| formula | space group | system | functional | calculated largest energy gap near the Fermi level [eV] | calculated energy gap between occupied and unoccupied states [eV] |
|---|---|---|---|---|---|
| Sr2ScSbO6 | No. 12 | tin dopant on an antimony site (Sn_Sb), sublattice concentration 1/4 | TASK | 4.982 | 0.000 |